K<sub>4</sub>WO<sub>5</sub> [I4, No. 79], +1% equibiaxial strain in (110) / HSE06 hybrid DFT / mean electron mass: 0.69 m_e
Li<sub>2</sub>Ta<sub>2</sub>SeTe<sub>3</sub> [P3m1, No. 156], at p = 4 GPa / WC / mean electron mass: 0.41 m_e
C6H4BClF3PO2 [C2/c] / r²SCAN+D3(BJ) / mean electron mass: 5.81 m_e
CaMgPH [R-3m, No. 166], -1% equibiaxial strain in (0001) / r2SCAN meta-GGA / mean electron mass: 0.52 m_e
Cu<sub>2</sub>MnZrS<sub>4</sub> [Fmm2, No. 42] / AM05 / mean electron mass: 0.91 m_e
YCuSTe [R-3m] / r²SCAN+rVV10 / mean electron mass: 0.66 m_e
Sr<sub>2</sub>MgO<sub>2</sub>I<sub>2</sub> [C2/m, No. 12] / DFT (PBEsol) / mean electron mass: 0.29 m_e
VS2H [R3m] / rVV10 / mean electron mass: 1.03 m_e
HgMg<sub>3</sub>S<sub>2</sub>Te<sub>2</sub> [R3m, No. 160] / DFT (PBEsol) (remark: doubtful: the gap is so narrow that the bands may be inverted) / mean electron mass: 0.07 m_e
InScZnO<sub>4</sub> [R3m, No. 160], +2% equibiaxial strain in (0001) / optB86b-vdW / mean electron mass: 0.25 m_e
KH2PO3S [Cm], +3% biaxial strain in the (001) plane, other dimensions held / LAK / mean electron mass: 0.45 m_e
Si<sub>2</sub>S<sub>3</sub>Se [P-1, No. 2], ordered P-1 structure with 50% unlike-atom pairs / r²SCAN+D4 / mean electron mass: 0.91 m_e
Li<sub>4</sub>OBr<sub>2</sub> [I4/mmm, No. 139], -1% equibiaxial strain in (110) / DFT (PBEsol) / mean electron mass: 0.42 m_e
Cu<sub>2</sub>InAlO<sub>4</sub> [P2/m, No. 10] / PBEsol+D3(BJ) / mean electron mass: 0.56 m_e
Sr6TeS4Se [C2/m], at 0.5 GPa / SCAN (remark: doubtful) / mean electron mass: 0.41 m_e
C<sub>4</sub>Cl<sub>4</sub>S<sub>3</sub> [P-1, No. 2] / HSE06+D3 / mean electron mass: 1.66 m_e